formula, symmetry, case, theory, remark, result
Cu-Al compound CuAl7, Fm-3m, "Ag_Cu center, 25% Ag", MGGAC, "doubtful: the k-mesh, or the interpolation on it, may be too coarse", density of states within about 0.4 eV of the Fermi level 0.303 states/eV per atom
B11 TiAg, P4/nmm, "K substituting for Ti, 1 of 16 replaced", r2SCAN meta-GGA, -, density of states within about 0.4 eV of the Fermi level 0.585 states/eV per atom
PtNiGe (platinum nickel germanide), P4/nmm, -, r2SCAN meta-GGA, -, density of states within about 0.4 eV of the Fermi level 0.215 states/eV per atom
Ti6NbBi, Amm2, "Sb substituting for Bi, 1 in 4", DFT (PBEsol), -, density of states within about 0.4 eV of the Fermi level 1.231 states/eV per atom
Pd-Au-Ag compound PdAu4Ag4, I4/mmm, "Pt_Ag center, 1 in 12", r2SCAN meta-GGA, -, density of states within about 0.4 eV of the Fermi level 0.278 states/eV per atom
Sr2Rh3PdGe4 (strontium rhodium palladium germanide), P-4m2, -, r²SCAN+SOC, -, density of states within about 0.4 eV of the Fermi level 0.591 states/eV per atom
Hf-Ti-Zr-Ga compound HfTiZr4Ga4, P4/m, -, SCAN, -, density of states within about 0.4 eV of the Fermi level 0.743 states/eV per atom; spin polarisation near the Fermi level -2.69 %; largest spin moment on one atom 1.238 μB
Pt6Te7I, R3m, far pair, DFT (PBEsol), -, density of states within about 0.4 eV of the Fermi level 0.346 states/eV per atom